crystal & space group & theory & remark & net magnetic moment [μB/atom] & experiment \\
\hline
RuSrO$_{3}$ & R$\bar{3}$, no. 148 & r2SCAN & the magnetic order is undecided & 0.00 & RuSrO3 (Pnma): saturation moment per atom = 0.32 μB \\